Calculated properties

1. atomic H adsorbed on Al-terminated θ-CuAl2(001) precovered with 13.7 H per nm², A = 1.83 nm²: rev-vdW-DF2 (remark: the surface itself rearranges; may include a further rebuilding of the surface) shortest H-Cu distance (adsorbate H, surface Cu) 1.59 Å, shortest H-Al distance (adsorbate H, surface Al) 1.91 Å